Calculations on Ba2Mg5Ag4 (Fmmm) with r2SCAN meta-GGA yield an average QTAIM atomic volume of Ba of 31.2 Å3, an average QTAIM atomic volume of Mg of 12.1 Å3 and an average QTAIM atomic volume of Ag of 42.5 Å3.